Computed values

Compound & Symmetry & Method & Remark & Mixing enthalpy with respect to I4̄m2 RbCsAu₄P₂ and I4̄m2 RbCsAu₄As₂ [meV per atom] \\
\hline
Rb2Cs2Au8AsP3 & C222 & HSE06 & doubtful: it includes the strain energy of another functional's geometry & 0.770 \\